Calculated properties

Calculations on Ni(PF<sub>3</sub>)<sub>4</sub> on the Al/Ni-terminated NiAl(110) surface at an initial Ni adatom coverage of 21.9 nm⁻² (in-plane cell area 1.64 nm²) with rev-vdW-DF2 (remark: this method missed its lab check on clean surfaces; the program warned about an electronic state) yield an E<sub>ads</sub> (negative if bound) of -0.52 eV and an E<sub>ads</sub> − E<sub>ads</sub>(clean surface), positive if weaker of -0.07 eV.

Calculations on HN(CH<sub>3</sub>)<sub>2</sub> adspecies on the Al termination of CuAl<sub>2</sub>(001) (theta phase) with rev-vdW-DF2 (remark: this method missed its lab check) yield an E<sub>ads</sub> (negative if bound) of -1.21 eV and a formation energy E<sub>f</sub> with respect to gaseous CH<sub>4</sub>, NH<sub>3</sub> and H<sub>2</sub> of 0.68 eV.

Calculations on SO<sub>2</sub> on Si(100)(2×1) with a single OH and a single H on each dimer, the OH groups aligned on one side of the row (coverage 0.85 × 10¹⁴ cm⁻², molecular state) with RPBE-D3//r2SCAN+rVV10 (remark: not checked against measurements; at best metastable, as a reacted form is lower in r2SCAN+rVV10) yield an adsorption energy E<sub>ads</sub> (negative = exothermic) of -0.41 eV.

Calculations on HfCl4 adsorbed on bare Nb(110) (coverage 0.81 per nm², intact) with vdW-DF2 (remark: the same calculation in r2SCAN+rVV10 missed its lab check; partly dissociated, with a bond stretched by over 18%; at best metastable, as a reacted form is lower in r2SCAN+rVV10) yield an adsorption energy E<sub>ads</sub> (negative = exothermic) of -1.83 eV.

With rev-vdW-DF2//r2SCAN+rVV10, we obtain for the Br<sub>2</sub> adsorption complex on Si<sub>0.5</sub>Ge<sub>0.5</sub>(100)-(2x1) at an hydrogen coverage of one atom per dimer atom (coverage 0.82 × 10¹⁴ cm⁻², molecular state) (remark: not checked against measurements; one random arrangement of the alloy; at best metastable, as a reacted form is lower in r2SCAN+rVV10) an adsorption energy E<sub>ads</sub> (negative = exothermic) of -0.44 eV.

Calculations on NiCl2 adsorbed on Ni/Si-terminated NiSi(111) with optB88-vdW//rev-vdW-DF2 (remark: the same calculation in rev-vdW-DF2 missed its lab check) yield an E<sub>ads</sub> (negative if bound) of -4.03 eV and a formation energy relative to Ni(s), HCl(g) and H<sub>2</sub>(g) of -2.76 eV.

With r2SCAN+rVV10//rev-vdW-DF2, we obtain for F adatom on the Rh(111) surface with an initial Si areal density of 15.9 nm⁻² (in-plane cell area 1.01 nm²) (remark: the same calculation in rev-vdW-DF2 missed its lab check on clean surfaces; the slab's lower magnetic state isn't used) an E<sub>ads</sub> (negative if bound) of -4.72 eV and an E<sub>ads</sub> − E<sub>ads</sub>(clean surface), positive if weaker of -0.97 eV.

Calculations on H<sub>2</sub>O on fluorinated bixbyite Y<sub>2</sub>O<sub>3</sub>(111) (9.3 F/nm²) (coverage 0.52 × 10¹⁴ cm⁻², molecular state) with ωB97M-V//r2SCAN+rVV10 (remark: not checked against measurements; one of several forms of this termination) yield an adsorption energy E<sub>ads</sub> (negative = exothermic) of -0.87 eV.

Calculations on WF<sub>3</sub> on the (110) surface of tungsten with RPBE//rev-vdW-DF2 (remark: the same calculation in rev-vdW-DF2 missed its lab check) yield an E<sub>ads</sub> (negative if bound) of -4.23 eV and a formation energy relative to W(s), HF(g) and H<sub>2</sub>(g) of -2.41 eV.

Calculations on HF on the (111) surface of molybdenum with RPBE//rev-vdW-DF2 (remark: the same calculation in rev-vdW-DF2 missed its lab check) yield an E<sub>ads</sub> (negative if bound) of -0.26 eV.

Calculations on ZrCl<sub>4</sub>/θ-TaN(0001), bare Ta termination (coverage 1.12 × 10¹⁴ cm⁻², molecular state) with rev-vdW-DF2 (remark: the same calculation in r2SCAN+rVV10 missed its lab check; partly dissociated, with a bond stretched by over 18%; the surface is metastable, as it has a lower form; at best metastable, as a reacted form is lower in r2SCAN+rVV10) yield an adsorption energy E<sub>ads</sub> (negative = exothermic) of -3.56 eV.

With r2SCAN+rVV10, we obtain for iPrOH adsorbed on a free monolayer of WSe2 (coverage 0.66 × 10¹⁴ cm⁻², molecular state) (remark: not checked against measurements) an adsorption energy E<sub>ads</sub> (negative = exothermic) of -0.34 eV.

With ωB97M-V//r2SCAN+rVV10, we obtain for SiH(NMe2)3 adsorbed on β-Si3N4(0001) with 6.0 NH2 and 6.0 NH per nm² (coverage 0.67 per nm², intact) (remark: not checked against measurements) an adsorption energy E<sub>ads</sub> (negative = exothermic) of -0.75 eV.

Calculations on SiI3N(C(CH3)(NCH3))(CH3) adsorbed on Si-terminated IrSi(011) (axes b < a < c) with r2SCAN+rVV10//rev-vdW-DF2 (remark: the same calculation in rev-vdW-DF2 missed its lab check; a lower, chelated state may have been missed) yield an E<sub>ads</sub> (negative if bound) of -1.76 eV and a ΔE<sub>f</sub> (references: CH<sub>4</sub>(g), NH<sub>3</sub>(g), SiH<sub>4</sub>(g), HI(g), H<sub>2</sub>(g)) of 0.57 eV.

With HSE06-D3//r2SCAN+rVV10, we obtain for benzotriazole adsorbed on bare α-Al2O3(0001) (coverage 0.73 per nm², intact) an adsorption energy E<sub>ads</sub> (negative = exothermic) of -2.15 eV.

Calculations on the AlCl3/β-Mo2N(001) adsorption system, bare surface (adsorbed without dissociation, 0.69/nm²) with vdW-DF2 (remark: the same calculation in r2SCAN+rVV10 missed its lab check; counts from the monomer, though the vapour can be largely dimers; the surface is metastable, as it has a lower form) yield an adsorption energy E<sub>ads</sub> (negative = exothermic) of -2.12 eV.